SrCaCrTiO6 (Pc) | r2SCAN+U | density ρ 4.78 g/cm³ | energy above the convex hull of competing phases 47 meV per atom
LiFe₃Ni₃SiP₃ (P6̄m2) | DFT-r2SCAN | density ρ 5.96 g/cm³ | cohesive energy per atom 4.53 eV per atom | total density of states (TDOS) at E_F 0.457 per eV per atom
Ta₂WSi(110) (P4₂/nbc) | DFT-r2SCAN | electron work function 3.6 eV
LiCa4B3N6 (Im-3m), (110) surface | DFT-r2SCAN | E_surf 1.4 J/m2